At the HSE06 hybrid DFT level, interstitial O in HfO2 (space group Pca21) (net spin 0 μB at charge 0 and 1 μB at charge -1) (remark: a lower electronic state was found; one charge is never the lowest (negative U); such values missed their lab check) shows a relaxation energy (charge 0, from the geometry of charge -1) of 2.86 eV, a Huang Rhys factor (charge 0, from the geometry of charge -1) of 54, an effective phonon energy (charge 0, along the 0/-1 configuration coordinate) of 51 meV and an effective phonon energy (charge -1, along the 0/-1 configuration coordinate) of 38 meV.

According to rev-vdW-DF2, an ordered monolayer of the amine C8H19N (R-NH2 → RNH2*, R = octyl) on bare tetragonal SrTiO3(001), TiO2-ended (4.95 molecules per nm², 3 per cell) (remark: this kind of calculation missed its lab check; such tilts were far too large) has a mean tilt of the tails from the surface normal of 29 degrees.

At the HSE06 hybrid DFT level, a N vacancy paired with Al-site Ge (V_N–Ge_Al) in wurtzite aluminium nitride (net spin 0 μB at charge +2 and 1 μB at charge +1) (remark: from an extrapolated curve; such barriers missed their lab check, and real ones can be far lower) shows a classical capture barrier from the configuration-coordinate curves (electron capture at charge +2) of 0.72 eV.

At the PBEsol + Kubo-Greenwood level, randomly distributed Mo_Rh substitutional defects in elemental rhodium (space group No. 225) (12.0 per 100 lattice sites, atoms at rest, averaged over directions) shows a residual resistivity of 24.2 μΩ cm and a residual resistivity per defect concentration of 2.0 μΩ cm per % of sites.

At the rev-vdW-DF2 level, AlH(CH3) coadsorbed with a pre-existing Cp adlayer (2.4 per nm²) on Al/Ni-terminated NiAl(110) (1.64 nm² cell) (remark: this method missed its lab check on clean surfaces; the search may have missed a lower arrangement of the layer; the clean surface's cell may differ in width) shows a change in adsorption energy from the clean surface (positive if weaker) of 0.00 eV.

At the rev-vdW-DF2//r2SCAN+rVV10 level, the ligand transfer F* + AlCl(CH3)2 → CH3* + AlFCl(CH3), which hands CH3 to a top In atom (originally bonded to 3 O and 3 F; already with 1 CH3 in place of as many F) on F-covered bixbyite In2O3(111) with 3.4 F atoms per nm² (1.78 nm² cell) (remark: not checked against measurements; the ligand ends on another atom) shows a reaction energy (from the separated reactants to the separated products) of -0.40 eV.

According to r2SCAN+rVV10 on rescaled r2SCAN geometries, one I atom captured by the Ta monovacancy in tantalum(III) nitride (space group No. 189) (the lowest of the inequivalent Ta sites) (remark: not checked against measurements; the small cell strains the interstitial, raising its energy; includes the vacancy's move to another kind of site) has a log10 of the vacancies per host atom needed to trap half of the I (100 °C) of -108.1, a log10 of the vacancies per host atom needed to trap half of the I (400 °C) of -60.1 and a log10 of the vacancies per host atom needed to trap half of the I (800 °C) of -37.9.

According to transition-state theory on HSE06-D3(BJ)//r2SCAN+rVV10 with a CCSD(T) cluster correction, the reaction O-Ti(OEt)3* + H2O → O-Ti(OH)(OEt)2* + EtOH (co-reactant's ligand exchange; following O-H* + Ti(OEt)4 → O-Ti(OEt)3* + EtOH; the grafted Ti is bonded to one O of the surface) on OH-terminated α-cristobalite SiO2(101) with 4.9 OH nm⁻² as single silanols (1.63 nm² cell) (remark: r2SCAN+rVV10 missed its lab check on barriers; the products lie above the transition state) has a log10 of the rate constant of crossing the barrier in s⁻¹ (from the adsorbed state, 300 °C) of 9.7 and a log10 of the rate constant of crossing the barrier in s⁻¹ (from the adsorbed state, 400 °C) of 10.1.

According to r2SCAN meta-GGA, a Ga atom (bonded to 5 O; 3.67 Å from the defect) at an O vacancy (charge +2; the missing O was bonded to 3 Ga; nearest metals Ga at 1.9 Å, Ga at 2.2 Å, Ga at 2.9 Å, Ga at 3.0 Å and Ga at 3.2 Å) in amorphous Ga2O3 (remark: not checked against measurements; a learned potential made the glass; includes a lasting rearrangement of the glass; without the cell's charged background, about 0.2 eV higher per unit of positive charge; with the core hole its sign may differ) has an initial-state Ga 1s binding-energy shift (relative to its element's mean in the defect-free film) of 0.35 eV and an initial-state Ga 1s binding-energy shift (relative to the same atom without the defect) of 0.14 eV.

At the PBEsol on HSE06 geometries level, a Si vacancy (charge 0; 7.7 Å into the Si from the interface; nearest its centre are Si at 1.9 Å, Si at 2.0 Å and Si at 2.1 Å) in a stack of SiO2/Si(001) interface at a compressive biaxial strain of 1.5% (remark: atoms' shifts narrowly missed their lab check; one small model of the interface) shows an initial-state Si 2p binding-energy shift caused by the defect (mean over 6 atoms 3.8 Å from the defect's centre, the lower in value of 2 sorts there) of -0.04 eV, an initial-state Si 2p binding-energy shift caused by the defect (one atom 3.8 Å from the defect's centre, the higher in value of 2 sorts there) of 0.01 eV, an initial-state Si 2p binding-energy shift caused by the defect (one atom 3.9 Å from the defect's centre) of -0.05 eV and an initial-state Si 2p binding-energy shift caused by the defect (one atom 4.3 Å from the defect's centre) of -0.02 eV.

At the rev-vdW-DF2//r2SCAN+rVV10 level, the reaction PdH* + Cl* → Pd vacancy + PdHCl(g) at a top Pd atom (originally bonded to 4 Cl) on α-PdCl2(110) surface (1.55 nm² cell) (remark: not checked against measurements) shows a desorption energy of the etch product of 3.94 eV.

According to r2SCAN-D4/SMD//B3LYP-D4, B-O cleavage by aqueous HF2⁻ etchant in a B(OH)2-OSi(OH)3 cluster model of BSG (borosilicate glass) (1 further explicit water, etchant at 1 mol/L, associative path) (remark: this method missed its lab check; the change with temperature is unreliable; with so few waters the barrier may be far off) has a log10 of the Eyring rate per bond in s⁻¹ (80 °C, 1 mol/L of etchant) of 5.9.

At the RPBE//r2SCAN+rVV10 level, the etch step (*N)2(*NH)SiH + H2O(g) → (*N)2SiH(OH)···*NH2 (H2O adding across the Si-N back bond (to *NH)) on NH2/NH-terminated β-Si3N4(0001) (6.0 NH2/nm², 6.0 NH/nm²) (1.50 nm² cell) (remark: r2SCAN+rVV10 missed its lab check on barriers) shows an activation barrier (from the adsorbed state) of 1.88 eV.

According to ωB97M-V/C-PCM//B3LYP-D4, Ge(OH)3-GeH3 + H2O + H3O⁺ in water, Ge-Ge bond cleavage by acid hydrolysis (cluster model of germanium) (3 further explicit waters, etchant at 1 mol/L, associative path) (remark: this method missed its lab check; the change with temperature is unreliable; probably too high, as the hydronium must stay beside the bond; ωB97M-V's barriers for Ge and SiGe are far above those from measured etch rates) has a log10 of the Eyring rate per bond in s⁻¹ (80 °C, 1 mol/L of etchant) of -23.8 and a log10 of the Eyring rate per bond in s⁻¹ (160 °C, 1 mol/L of etchant) of -19.1.

According to r2SCAN meta-GGA, an In atom (bonded to 6 O; 3.95 Å from the defect) at an O vacancy (charge +2; the missing O was bonded to 2 In and 1 Ga; nearest metals In at 2.5 Å, Ga at 2.6 Å, In at 2.6 Å, In at 3.2 Å and In at 3.5 Å) in non-crystalline In–Ga–Zn oxide with [In]:[Ga]:[Zn] = 4:1:1 (remark: not checked against measurements; a learned potential made the glass; without the cell's charged background, about 0.2 eV higher per unit of positive charge; with the core hole its sign may differ) has an initial-state In 1s binding-energy shift (relative to its element's mean in the defect-free film) of 0.23 eV and an initial-state In 1s binding-energy shift (relative to the same atom without the defect) of 0.05 eV.

At the LAK with a full core hole on r2SCAN geometries level, an O atom (neighbours Zn at 1.93 Å (which has 5 O), Zn at 1.95 Å (4 O), Ga at 2.05 Å (5 O), In at 2.47 Å (4 O); 3.47 Å from the defect) at an O vacancy (charge 0; the missing O was bonded to 1 In, 1 Ga and 1 Zn; nearest metals Ga at 1.5 Å, In at 1.8 Å, Zn at 2.5 Å, Ga at 3.3 Å and Ga at 3.5 Å) in amorphous In-Ga-Zn oxide (In:Ga:Zn = 1:4:1) (remark: such values missed their lab check; a learned potential made the glass) shows a shift of the onset of the O K-edge absorption (relative to the same atom without the defect) of -0.42 eV and a shift of the centroid of the O K-edge absorption (relative to the same atom without the defect) of 0.05 eV.